DFT results

C7H13ClOPdS (space group P-1) by r2SCAN+rVV10 => n-type DOS effective mass 5.7 m0, effective DOS N_c (T = 300 K) 3.4e+20 cm⁻³, CB1–CB2 separation 0.09 eV, effective hole mass 12 m0, valence band DOS mass 8.8 m0, effective density of states for holes at room temperature 6.6e+20 cm⁻³
tetragonal O5Ra3V (space group I4/mcm, #140) by HSE06 hybrid DFT => computed band gap 2.58 eV
tetragonal Pt3Sc5 (space group P4/ncc, #130) by r2SCAN meta-GGA => ΔH_f -1.09 eV/atom
trigonal Br6KLiNp (space group P-31c, #163) by r2SCAN+U => computed band gap 2.10 eV
tetragonal Ca2CuO3ScSe (space group P4/nmm, #129) by r2SCAN shifted to the HSE06 gap => n_⊥c (λ = 589 nm) 2.37, c-axis refractive index at 589 nm 2.34
tetragonal AlIrRh2 (space group I4/mmm, #139) by r2SCAN meta-GGA => EFG V_zz (Rh) 3.16 ×10²¹ V/m², Rh quadrupolar asymmetry parameter η_Q 0.00, EFG V_zz (Al) 0.17 ×10²¹ V/m², Al quadrupolar asymmetry parameter η_Q 0.00, absolute value of the nuclear quadrupole coupling constant of aluminum 0.588 MHz, maximum aluminum nuclear quadrupole resonance (NQR) frequency 0.176 MHz
tetragonal CaGa3GeNi (space group I4mm, #107) by r2SCAN meta-GGA => ratio of absorption cross-section to particle volume for a small sphere suspended in water at wavelengths of 400 to 700 nm 12 μm²/μm³, ratio of absorption cross-section to particle volume for a small sphere suspended in water at wavelengths of 700 to 1350 nm 4.4 μm²/μm³
orthorhombic BaLu2S4 (space group Pnma, #62) by HSE06 hybrid DFT => computed E_g (direct) 2.59 eV, computed SOC-corrected band gap 2.57 eV